DFT results

## LuHf$_{2}$TaO$_{8}$ (I$\bar{4}$)
SCAN results
directionally averaged hole effective mass (harmonic mean): 1.938 m₀

## SnSi$_{5}$Ge$_{6}$ (P$\bar{4}$m2), shear strain of +1.12% between the [110] and [001] directions
GLLB-SC results
calculated minimum direct band gap: 0.605 eV

## AuBi3 (P4/mmm), at 1 GPa
WC results
calculated bandgap energy: 0.0 eV

## Sn2ZnO3 (Cmm2)
SevenNet-l3i5+D3(BJ) (machine-learned potential) results
Hill shear modulus: 14.41 GPa
VRH Young's modulus: 37.29 GPa
ν$_{VRH}$: 0.294
longitudinal acoustic velocity (polycrystalline average): 2.961 km s⁻¹
transverse sound velocity v$_{t}$ of the polycrystalline aggregate: 1.598 km s⁻¹
Debye temperature from elastic wave velocities: 205.7 K